YHfP₂ (R3̄m, #166) by HSE → calculated band gap 0.00 eV
Mg2OS (Pmmn), +0.8% biaxial strain in the (001) plane by r2SCAN+D3(BJ) → calculated band gap 3.93 eV
Sc₃NiZn₂ (P4/mmm, #123) by HSE03 → calculated band gap 0.00 eV
La₅YAu₄Cd₂ (I4mm, #107), cell parameters taken from La₅YAu₄Zn₂ by HSE → calculated band gap 0.00 eV
Si₃GeTe₄I₄ (P1, #1) by evGW0@r2SCAN → calculated band gap 2.00 eV
CuPb₂As₃ (Cc, #9) by r2SCAN+SOC → calculated band gap 0.00 eV
MgPbSn₂Te₄ (P2/m, #10) by HSE → calculated band gap 0.24 eV
Ga₃BP₄ (R3m, #160) by HSE → calculated band gap 1.54 eV